Computed values

At the HSE06 hybrid DFT level, Cd5ZnS3Se3 in R3 shows a theoretical largest gap near E_F of 1.706 eV and a theoretical energy gap between occupied and unoccupied states of 1.706 eV.
At the HSE06 hybrid DFT level, a neutral Sc interstitial in LaY2ScP4 in P2/m (32-atom cell) shows a density of states N(E) averaged over approximately E_F ± 0.4 eV of 0.208 states/eV per atom.
According to DFT (PBEsol), a (010)-oriented surface of SrV2O6 in C2/m (film 7.3 angstroms in thickness) has an ionization potential of 6.44 eV.
According to DFT (PBEsol), the (100) surface of ScMnRuSi2 in I-4m2 (3.9 Å film) has a work function Φ of 4.47 eV.
According to vdW-DF-cx, LaZr4Se8 in R-3m has a density of states N(E) averaged over approximately E_F ± 0.4 eV of 0.439 states/eV per atom.
According to r2SCAN+D4, Ga2TeSe4 in C2/m (remark: doubtful: the cell and its end members may not have kept one structure) has a ΔH_mix relative to Ga2Se5 (C2/m) and Ga2Te5 (C2/m) of -69.69 meV per atom.
According to HSE06 hybrid DFT, a Si atom occupying a Sb lattice site in Hf2CSb in R-3m (1 out of 7) has a density of states N(E) averaged over approximately E_F ± 0.4 eV of 0.422 states/eV per atom.
According to r2SCAN meta-GGA, a Co atom occupying a Cu lattice site in Cu2GeTe3 in Cm (1 out of 10) has a lattice constant a of 7.316 Å, a lattice constant b of 12.66 Å, a unit cell dimension c of 4.294 Å, a doped-site bond distance d_avg, averaged over the 4 nearest neighbours of 2.544 Å and a lattice volume change on a per-atom basis of 0.120 %.
According to HSE06 hybrid DFT, a (100)-oriented surface of Fe3Co in P4/nmm (film 8.4 angstroms in thickness) has a work function Φ of 3.47 eV.
According to HSE06 hybrid DFT, Bi2Si3O9 in P63/m (remark: doubtful: it includes the strain energy of another functional's geometry) has a formation energy of -2.37 eV/atom.
At the HSE06 hybrid DFT level, a (010)-oriented surface of Pt5In in C2/m (film 8.5 angstroms in thickness) shows a density of states N(E) averaged over approximately E_F ± 0.2 eV of 0.684 states/eV per atom.
At the GAM level, a neutral H interstitial defect in Y2Sc4Ge3O2 in I4/mmm (33-atom supercell) shows a density of states N(E) averaged over approximately E_F ± 0.4 eV of 0.425 states/eV per atom.
According to DFT (PBEsol), Cu2CdGeS4 in I-42m has a formation energy of -0.45 eV/atom.
At the HSE06 hybrid DFT level, Bi substituting for Mn in MnAl in P4/mmm (12.5% Bi) shows a density of states N(E) averaged over approximately E_F ± 0.4 eV of 0.422 states/eV per atom, a spin polarization near the Fermi level of -30.46 %, a total spin moment per cell of 26.17 μ_B and a largest local magnetic moment (spin contribution) of 4.068 μ_B.
At the DFT (PBEsol) level, Al3GaS2Se4 in P1 (remark: doubtful: it relaxed to a cell whose proportions differ from the given one's by over 8%) shows an aggregate compressional wave velocity V_P of 3.972 km s⁻¹, an isotropic aggregate V_S of 2.341 km s⁻¹ and an elastic Debye temperature θ_D of 269.1 K.
At the r2SCAN meta-GGA level, a neutral Co vacancy defect in CoMoP2 in P63/mmc (32-atom supercell, referenced to the pure elements) shows a defect formation energy of 0.95 eV.
At the HSE06 hybrid DFT level, a Pd atom occupying a Ni lattice site in La4Pt3Ni in Pmm2 (1 out of 4) (remark: doubtful: it includes the strain energy of another functional's geometry) shows a substitution energy E_sub of -1.35 eV.
At the DFT (PBEsol) level, LuTeH in P-6m2 shows a C44 of 74.49 GPa, a Poisson's ratio ν_H in the Hill approximation of 0.190, an aggregate compressional wave velocity V_P of 4.141 km s⁻¹, an isotropic aggregate V_S of 2.563 km s⁻¹ and an elastic Debye temperature θ_D of 323.5 K.
At the DFT (PBEsol) level, the (110) surface of MgScHfFe in P4mm (4.3 Å film) shows a specific surface energy of 1.38 J/m^2.
At the PBEsol+DMFT level, Co2NiCu2 in R-3m shows a largest long-lived d-shell local moment in the paramagnetic state of 0.961 μ_B, a highest instantaneous on-site magnetic moment of the d electrons of 1.646 μ_B and a quasiparticle mass enhancement factor m*/m_b of 2.509.
According to r2SCAN-L, CoRhNi6Cu6 in Pm has a theoretical E_g of 0.00 eV.
At the PBEsol+DMFT level, V4InC2As in P-6m2 shows a largest long-lived d-shell local moment in the paramagnetic state of 0.174 μ_B, a highest instantaneous on-site magnetic moment of the d electrons of 1.813 μ_B and a quasiparticle mass enhancement factor m*/m_b of 1.225.
At the HSE06 hybrid DFT level, the (11-20) surface of In2Ga3PSb4 in R3m (6.5 Å film) shows a conduction band minimum below the vacuum level of 4.39 eV.
According to HSE06 hybrid DFT, CdZn2Se3 in Cc has a theoretical lowest direct band-gap energy E_dir of 1.969 eV.
At the DFT (PBEsol) level, a (010)-oriented surface of NiGeP3 in Cc (film 10.6 angstroms in thickness) shows a specific surface energy of 0.89 J/m^2.
At the PBEsol+D3(BJ) level, the (11-20) surface of NaLiBe2P2 in P-3m1 (3.6 Å film) (remark: doubtful: it includes the strain energy of another functional's geometry) shows a specific surface energy of 1.08 J/m^2.
According to rMS-RPBEl, Sc3Zn4Sn2 in P-62m has an average volume per atom of 19.2 Å^3/atom.
At the DFT (PBEsol) level, a (10-10)-oriented surface of Ca2VIr3 in P63/mmc (film 9.5 angstroms in thickness) shows a density of states N(E) averaged over approximately E_F ± 0.2 eV of 0.680 states/eV per atom.
At the HSE06 hybrid DFT level, B substituting for Te in NiAs-type ScTe in P63/mmc (12.5% B) shows a density of states N(E) averaged over approximately E_F ± 0.4 eV of 0.409 states/eV per atom.
According to DFT (PBEsol), Au4CuGa2 in Pbam has an average volume per atom of 16.2 Å^3/atom.
According to HSE06 hybrid DFT, a (100)-oriented surface of Y3Sc2InN6 in C2/m (film 5.0 angstroms in thickness) (remark: doubtful: it includes the strain energy of another functional's geometry) has a specific surface energy of 2.97 J/m^2.
According to DFT (PBEsol), Hg substituting for Ag (3-fold site) in Ag2BiO3 in Pnn2 (1 in 8) has a substitution energy E_sub of -0.05 eV.